DFT results

AM05 run on cubic Cs₂KMoCl₆ [Fm3̄m, no. 225] finished: magnetic moment = 0.30 μB/atom
r²SCAN run on trigonal ZrSn₂S₃Se₃ [P3m1, no. 156], constrained to the ZrPt₂S₃Se₃ lattice finished: calculated band gap = 0.23 eV